Computed values

At the RPBE + defect scattering theory level, Ni on Ti's site in TiSi in Pnma (remark: not checked against measurements; only the initial slope, as a whole at.% may add far less) shows an isotropic average of the dilute-limit defect resistivity per at.% of 157 μΩ cm per at.%.